PBEsol at r2SCAN's lattice gives Bi on Si's site next to interstitial N in diamond cubic Si (space group Fd-3m) (charge +2, Cs symmetry, local vibrational mode: the highest of 3) an ω_harm (64-site cell, 1 k-point) of 886 cm⁻¹.

PBE0-D3(BJ) on r2SCAN+rVV10 geometries gives one N2 molecule in amorphous carbon-doped silicon oxide (SiCOH) with a methyl/Si molar ratio of two thirds (represented by Si27C18O45H54) (at one cell's lowest site, centred 2.66 Å from the nearest atom of the undisturbed glass, closest contact N to H 2.67 Å) (remark: not checked against measurements; the glass is a bond-switching model) a binding energy of the dissolved species in the host (free gas as zero, negative if bound) of -0.16 eV.

PBEsol (partly with r2SCAN force constants) + T-matrix and Boltzmann transport predicts that a vacancy on As's site in zinc-blende InAs (space group F-43m) (charge +1, no free-carrier scattering, 1e20 defects/cm³) (remark: the same calculation in r2SCAN missed its lab check on dopants that give free carriers; the defect's scattering is probably a little low; the host's gap nearly or wholly closes in this functional; a lower structure may have been missed; this charge state may not be the stable one) has a mean defect scattering rate of 0.5 THz phonons of 1.2 ns⁻¹, a mean defect scattering rate of 1 THz phonons of 140 ns⁻¹, a mean defect scattering rate of 1.5 THz phonons of 69 ns⁻¹ and a mean defect scattering rate of 2 THz phonons of 66 ns⁻¹.

ωB97M-V//ωB97X-D3(BJ) gives gaseous W(CO)5(PH3) (name: pentacarbonyl(phosphine)tungsten) (remark: the ion is at best metastable) a C 2p component of the MO hosting the attached electron after geometry relaxation of the anion of 51 %, an O 2p component of the MO hosting the attached electron after geometry relaxation of the anion of 20 %, a P 3s component of the MO hosting the attached electron after geometry relaxation of the anion of 8 %, a H 1s component of the MO hosting the attached electron after geometry relaxation of the anion of 4 %, an excess-electron orbital weight outside the occupied free-atom shells (relaxed anion) of 11 % and a r.m.s. radius of the attached electron's orbital in the geometry-optimised anion of 3.0 Å.